Calculated properties

- La2MgBi (space group P4/mmm): r²SCAN+rVV10 formation energy -0.65 eV per atom
- SrNb2V2O11 (space group R-3m): r2SCAN gap slope with pressure 14.2 meV/GPa, calculated gap slope with log volume -1.38 eV, calculated least direct gap slope with log volume -1.43 eV, hydrostatic bulk modulus 97.8 GPa
- Ba2Cu2RuO6 (space group Cm, No. 8): r²SCAN+U mean Bader basin volume (Ba) 22.6 Å³, mean Bader basin volume (Cu) 11.9 Å³, mean Bader basin volume (Ru) 10.0 Å³, mean Bader basin volume (O) 12.8 Å³
- Sr2ZnGa5 (space group Cmcm, No. 63): r2SCAN plasma frequency 3.42 eV, rms Fermi velocity 5.91 ×10⁵ m/s, resistivity times mean free path 25.8 ×10⁻¹⁶ Ω m², lowest plasma frequency 2.75 eV, highest plasma frequency 3.90 eV, resistivity times mean free path along best axis 20.0 ×10⁻¹⁶ Ω m²
- BiF5 (space group I4/m, No. 87): r²SCAN+rVV10 mean Bader charge (Bi) 3.01 e, mean Bader charge (F) -0.60 e
- PtAg2Zn3 (space group Cmmm, No. 65): r2SCAN states at the Fermi level per eV per atom of its element (Pt 5d) 0.25, states at the Fermi level per eV per atom of its element (Ag 4d) 0.043, states at the Fermi level per eV per atom of its element (Zn 3d) 0.006
- KInGe2O6 (space group C2/c, No. 15): r2SCAN electron density of states mass 0.34 m_e, effective density of conduction states at 300 K 5.1e+18 per cm³, distance to the next conduction band 2.68 eV, hole mass 7.3 m_e, hole density of states mass 14 m_e, effective density of valence states at 300 K 1.3e+21 per cm³
- RbNp2Cl6 (space group P-1, No. 2): HSE06 calculated least direct gap 2.33 eV
- IrIn5 (space group I4/mcm): r2SCAN absorption of a small sphere in water (400 to 700 nm) 9.2 μm²/μm³, absorption of a small sphere in water (700 to 1350 nm) 3.8 μm²/μm³
- Sr6CrN5 (space group P6_3/mcm, No. 193): r2SCAN quadrupole coupling size (Cr) 27.3 MHz, highest NQR line (Cr) 15.6 MHz
- Tl2MnCl4 (space group P2_1/m, No. 11): HSE06 calculated least direct gap 4.46 eV, calculated band gap with spin-orbit coupling 4.04 eV
- Ra2ZnIrO6 (space group Fm-3m): r2SCAN Curie Weiss temperature -266 K
- FrTl(SeO4)2 (space group R-3, No. 148): HSE06 calculated least direct gap 3.97 eV, calculated band gap with spin-orbit coupling 3.77 eV, calculated least direct gap with spin-orbit coupling 3.90 eV
- TiCuGaGe (space group P4/nmm, No. 129): r2SCAN wavelength (dip in reflectance) 690 nm, reflectance (dip in reflectance) 48 %
- Mg4Pt15Sn (space group P4/mmm, No. 123): r2SCAN calculated band gap with spin-orbit coupling 0.00 eV
- Ag2Sc2TiS6 (space group P-31m, No. 162): r2SCAN formation energy -1.44 eV per atom
- Y2Bi2O7 (space group Cm): r²SCAN + spin-orbit coupling valence spin splitting 5 meV, valence spin splitting coefficient α 0.08 eV Å, conduction spin splitting 11 meV
- CsPbMgCl6 (space group P312): r²SCAN+rVV10 formation energy -1.73 eV per atom
- CdTaSbO6 (space group P-31c): r²SCAN shifted to the HSE06 gap onset of direct absorption at 1 per μm 4.84 eV, calculated onset above band gap 0.56 eV, onset of direct absorption at 10 per μm 5.41 eV, direct absorption at 589 nm 0.00 per μm, efficiency of an ideal solar cell 0.5 μm thick by direct absorption 0.0 %
- Ba2PdIn7 (space group P-4m2): r2SCAN unscreened plasma energy of free electrons 4.14 eV, least unscreened plasma energy over polarisations 3.07 eV, lowest plasmon 10.54 eV, plasmonic quality −ε1/ε2 at 633 nm 0.27, sunlight absorbed by an opaque piece 39 %, daylight through a 10 nm film 23 %
- CaNi4Si2 (space group P42/mnm): r2SCAN interband ε2 (3 eV) 8.7, interband ε2 (5 eV) 6.2
- PdSe2S4Cl2 (space group P-1): r²SCAN+rVV10 electron effective mass 1.80 electron masses
- BaMgAsF (space group P4/nmm): r2SCAN electron effective mass 0.49 electron masses
- CaCu3Ga4 (space group P4/mmm, No. 123): r2SCAN states at the Fermi level per eV per atom of its element (Ca 3d) 0.38, states at the Fermi level per eV per atom of its element (Cu 3d) 0.097, states at the Fermi level per eV per atom of its element (Ga 4s) 0.061, states at the Fermi level per eV per atom of its element (Ga 4p) 0.37